crystal & system & functional & remark & result \\
\hline
shorted metal-ferroelectric-metal structure of Pca2_1 Hf$_{0.5}$Zr$_{0.5}$O$_2$(001) with O-terminated RuO$_2$(100) as top and bottom electrodes & 8 cation planes thick, ordered alloy, rutile RuO2 strained to fit the film, abrupt single-domain model, polarization counted from cubic fluorite, with 1/2 O removed and 1/2 F added for each outermost cation at its top interface, polarized toward the top interface & LDA on r2SCAN+rVV10 geometries & not checked against measurements; an electrode reconstructed; an energy is sensitive to spin; the reference film became distorted at an interface; includes any change in the interface's reconstruction & energy change from the stoichiometric interface (relative to O2 and F2 at 0 K, uncorrected) -0.99 eV per O replaced \\
product complex of the gas-phase protolysis MnCp2 + HCOOH → Mn(HCOO)Cp + CpH & sextet & ωB97X-D3(BJ) & a ground state's spin is unsure & S$_{rel}$ (298 K, 1 bar, separated reactants as zero) -148.4 J/(mol K) \\
Wulff shape of antipolar orthorhombic (Pbca) Hf0.5Zr0.5O2 & long axis a, with water at a chemical potential of -1.0 eV from a free molecule's energy at 0 K, built from the faces (001), (010), (011), (100), (201), (210), (211) & r2SCAN+rVV10 & not checked against measurements & percentage of surface area on (211) facets 26 %; percentage of surface area on (100) facets 8 %; percentage of surface area on (001) facets 12 %; percentage of surface area on (010) facets 6 %; percentage of surface area on (011) facets 11 %; percentage of surface area on (201) facets 8 % \\
AlN(10$\bar{1}$0) fully covered with Al–OH and N–H groups (one adsorbate per top-layer Al or N) & band of the O-H stretch of weakly hydrogen-bonded OH bonded to Al and Mo (one mode per cell) at the reacting site after the step O-H* + MoO2Cl2 → O-MoO2Cl* + HCl, 0.9 nm² cell & rev-vdW-DF2 & not checked against measurements; the product may have lower forms & out-of-plane IR intensity per cell 4.5 km/mol \\